r²SCAN+rVV10 gives a MgAl2S4/MoSe2 van der Waals heterostructure a binding energy per unit area of 14.25 meV Å⁻², an interlayer spacing of 3.679 Å and an interface dipole Δ of -0.077 eV.